DFT results

* orthorhombic RhSrGe2 (space group Cmcm): r²SCAN shear modulus μ 30 GPa, elastic modulus 80 GPa
* monoclinic MgCu2SiTeSe3 (space group Cm): r²SCAN shear modulus μ 25 GPa, elastic modulus 66 GPa
* orthorhombic FeLaO3 (space group Pnma): r²SCAN+U shear modulus μ 85 GPa, elastic modulus 219 GPa; vs observed: Young's modulus = 213 GPa (ceramic)
* tetragonal TiHfBa2O6 (space group P4mm): r²SCAN shear modulus μ 101 GPa, elastic modulus 249 GPa
* hexagonal Pb3Zr5O (space group P63/mcm): r²SCAN shear modulus μ 49 GPa, elastic modulus 128 GPa
* ThCr2Si2-type Co2BaAs2: r²SCAN shear modulus μ 43 GPa, elastic modulus 107 GPa
* hexagonal Sr2NO6H3 (space group P-62m): r²SCAN+rVV10 shear modulus μ 21 GPa, elastic modulus 57 GPa
* anti-Ruddlesden–Popper Bi2Ca4O: r²SCAN+rVV10 shear modulus μ 34.7 GPa, elastic modulus 85 GPa
* AgSbTe (space group Pnma): r²SCAN+rVV10 shear modulus μ 10 GPa, elastic modulus 27 GPa
* EuPtGa (space group Pnma): r²SCAN shear modulus μ 21.7 GPa, elastic modulus 60 GPa
* CuPt-ordered AlGaAs2 (space group R3m): r²SCAN+rVV10 shear modulus μ 46 GPa, elastic modulus 115 GPa
* monoclinic RhCuSr3O6 (space group C2/c): r²SCAN shear modulus μ 57 GPa, elastic modulus 145 GPa